CuGaₓB₁₋ₓSe₂ (x = 0.875) (space group I-42d), randomly substituted solid solution by DFT-r2SCAN => formation energy -0.52 eV/atom